First-principles data

Calculations on Al2SnGeO7 in Cm, #8 with HSE06 yield a mean distance from the Al site to its 6 nearest neighbours of 2.054 Å.

With PBEsol, we obtain for ScBi3Al2O9 in C2/m, #12 a mean distance from the Al site to its 6 nearest neighbours of 1.901 Å.

Calculations on AlBi3Mo4N12 in C2, #5 with HSE06 yield a mean distance from the Al site to its 6 nearest neighbours of 2.134 Å.

Calculations on ordered In0.6Al0.4Sb0.6P0.4 in C2/m, #12 with PBEsol yield a mean distance from the Al site to its 6 nearest neighbours of 2.758 Å.